Computed values

We ran PBEsol on Sn6CSi3 [R3m] and found that its average volume per atom is 24.7 Å³/atom.
When SiGe [Amm2] is calculated with r2SCAN, the average volume per atom is 21.4 Å³/atom.
When Ga3IrCa [I4mm] is calculated with r2SCAN+SOC, the average volume per atom is 19.3 Å³/atom.
We ran PET-OMat-S (machine-learned potential) on HgLi2SiTe4 [I-42m] and found that its average volume per atom is 31.2 Å³/atom.
We ran MACE-MPA-0 (machine-learned potential) on Sn8RuMn3 [P422] and found that its average volume per atom is 20.3 Å³/atom.
We ran r2SCAN+D3(BJ) on Sr4BaN2Te2 [C2/m] and found that its average volume per atom is 30.9 Å³/atom.
When AlGa7N4P4 [P3m1] is calculated with PBEsol, the average volume per atom is 15.4 Å³/atom.
When Cu2YP2 [P-3m1] is calculated with r2SCAN, the average volume per atom is 16.8 Å³/atom.